First-principles data

hexagonal ScMn₃B₂ (space group P6/mmm) by r2SCAN => maximum local moment m_max 2.16 μ_B, spontaneous magnetization 1.05 T, spin polarization ratio at the Fermi energy (absolute value) 3 %, energetic preference for ferromagnetism over the lowest-lying alternative ordering 51 meV per magnetic atom